Computed values

compound  symmetry  case  method  remark  result
CoNiAs  F-43m  (110) surface, 9.5 Å film  WC  doubtful: it includes the strain energy of another functional's geometry  surface energy σ 1.7 J/m²
AsCuSe  #62  -  optB88-vdW  -  N(E) within ~0.4 eV of EF 0.132 states/eV per atom
CaPt2SiZn  #129  neutral vacant calcium site, periodic cell with 30 atoms  SOGGA  -  N(E) within ~0.4 eV of EF 0.446 states/eV per atom
CoMoNi2(100)  #139  3.5 Å thick  PBEsol  -  surface energy σ 3.0 J/m²
Si3Ti5  #140  neutral carbon interstitial, supercell size: 32 atoms, chemical potential limit: Si-rich  r2SCAN  -  formation energy 0.1 eV
Al2Ni(100)  #12  6.4 Å thick  EAM (force field)  -  surface energy σ 1.3 J/m²
SiTeZr  #129  2D slab, 2 monolayers  LDA  -  cleavage energy 0.4 J/m²
Au2BaCaSb2  #164  neutral vacant calcium site, 24-atom supercell, elemental reference states  rMS-RPBEl  doubtful: it includes the strain energy of another functional's geometry  formation energy 3.2 eV
GeHf2O8Ti  #47  niobium incorporated on the titanium sublattice, substitution level 1/4  PBEsol  -  calculated largest energy gap near the Fermi level 1.814 eV; calculated HOMO-LUMO energy gap ΔEHL 0.000 eV
Cs4HgP2  R-3m  (11-20) surface, 15.3 Å film  HSE06  -  nearest-neighbor distance averaged over all atoms 3.039 Å; slab thickness between the outermost nuclei 12.76 Å; shortest interatomic distance d_min 2.394 Å
Rh6TaV  #123  hafnium incorporated on the tantalum sublattice, substitution level 1/4  PET-OMat-S (machine-learned potential)  -  substitutional energy -0.6 eV
Ge2LaNiRu  #22  -  r2SCAN  -  a-axis length 5.797 Å; lattice constant b 5.798 Å; unit-cell edge length c 10.77 Å; volumetric mass density 8.148 g/cm3; nearest-neighbor distance averaged over all atoms 2.577 Å; average distance d_avg from Ni to the 4 nearest atoms 2.415 Å
Rb2S6Tb3Tl  #12  -  HISS  -  largest on-site spin moment 5.986 μB
PtBi2  Pnnm  (100) surface, 11.2 Å film  PBEsol  -  work function Φ 4.4 eV
BiMnO4  -  (110) slab, ca. 8 Å thick, in the ordered crystal's own setting, outermost O sites occupied by Se  HSE06  -  calculated bandgap 0.0 eV
Br2ClY  #12  2D slab, 5 monolayers  LDA  -  ionization energy 7.7 eV
Cl2F2PdRb2  #25  neutral vacant chlorine site, periodic cell with 28 atoms  r2SCAN  -  total magnetization of the cell 1 μB; largest on-site spin moment 0.657 μB
O5PbSr4  #79  -  r²SCAN+rVV10  -  calculated largest energy gap near the Fermi level 3.062 eV; calculated HOMO-LUMO energy gap ΔEHL 3.062 eV
YNiF5  C2/c  -  HSE06  not the ground state  calculated bandgap 6.0 eV
L21 AlCo2Ta  -  nickel incorporated on the aluminum sublattice, substitution level 1/8  r2SCAN  doubtful  substitutional energy 2.1 eV
TiNb3C3  R3m  -  MACE-MPA-0 (machine-learned potential)  doubtful: the cell is unstable against strain in DFT  modulus of rigidity (Hill average) 48.91 GPa; Hill-averaged Young's modulus 135.9 GPa; elastic modulus C11 432.0 GPa; elastic modulus C12 159.2 GPa; elastic modulus C13 109.4 GPa; elastic modulus C33 275.9 GPa
Gd2Ge2O7(110)  #12  5.5 Å thick  HSE06  -  largest on-site spin moment 6.844 μB
AuNiSbSn  -  (11-20) slab, ca. 10 Å thick, in the ordered crystal's own setting, outermost Sn sites occupied by Pb  HSE06  -  calculated bandgap 0.0 eV
FeHfMnZr  #216  neutral vacant zirconium site, 32-atom supercell, elemental reference states  r2SCAN  doubtful: the cell may not be fully relaxed  formation energy 2.5 eV
IrNaS2(10-10)  #164  12.6 Å thick  vdW-DF3-opt2  -  EA 4.4 eV
N6TiZr5  #164  neutral titanium on the zirconium site (site 1 of 3), 36-atom supercell, elemental reference states  r2SCAN  -  formation energy 0.3 eV
Ba3SSe2  #164  nitrogen incorporated on the sulfur sublattice, substitution level 1/4  r2SCAN  doubtful  substitutional energy 5.1 eV
Br2ClInSr(010)  #11  9.4 Å thick  HSE06  -  EA 2.0 eV
CdP2  Pna21  Zn substituting for P (site 2 of 2), 1 in 16  r2SCAN  -  a-axis length 9.905 Å; lattice constant b 5.445 Å; unit-cell edge length c 5.241 Å; ⟨dNN⟩ (dopant site, 2-fold coordination) 2.258 Å; relative change in volume per atom 0.492 %
AuHfPt2  #123  -  r2SCAN  -  volume per atom 17 Å³ per atom
F3La  #176  zirconium incorporated on the lanthanum sublattice, substitution level 1/12  PBEsol  -  total magnetization of the cell 1 μB; largest on-site spin moment 0.216 μB
Ba2Cu2Mg  #127  neutral vacant copper site, 40-atom supercell, elemental reference states  PBEsol  doubtful: the cells may differ in a second way, such as a distortion that only some of them made, so their differences needn't come from the stated change  formation energy -0.2 eV